Simulation summary

## zirconium tungsten carbide Zr3W3C5 [Cm, monoclinic]
r2SCAN results
average nearest-neighbor distance at the 5-coordinate Zr site: 2.302 Å